First-principles data

Calculations on orthorhombic Ba₂SrTi₃O₉ (Pmm2) with SevenNet-0 (machine-learned potential) yield a lowest optical phonon at the zone centre (negative if imaginary) of -39.01 cm⁻¹.
With MACE-MPA-0 (machine-learned potential), we obtain for orthorhombic ordered GeS₀.₅Se₀.₅ (Pmmn) (remark: without LO-TO splitting) a top optical phonon of 227 cm-1.